Calculated properties

U3O8 [P-62m], started as Amm2
functional: r²SCAN
remark: doubtful: the cell's symmetry or starting geometry may have kept it from a lower structure
total-energy difference E − E_Cmmm: 0.90 meV atom⁻¹

Pt5Cu [Amm2]
functional: TPSS
remark: doubtful: it includes the strain energy of another functional's geometry
total-energy difference E − E_Cmmm: 82.66 meV atom⁻¹